DFT results

* Si in place of Hf paired with a vacancy of O at the 180° domain wall on (100) in polar orthorhombic (Pca21) HfO2, with the tetragonal pattern reversed and the polar layers in register, charge 0, defect at (0, 0, 0) and (0.25, -0.25, 0.25) of the non-polar parent's cell, 3-fold O site, one defect per 51 Å² of wall: HSE06 on r2SCAN+rVV10 geometries (remark: not checked against measurements; the defect partly reverses its neighbours; the wall is held partway through a step, so it depends on the defects' spacing) trapping energy of the defect at the domain wall, positive if attractive 0.614 eV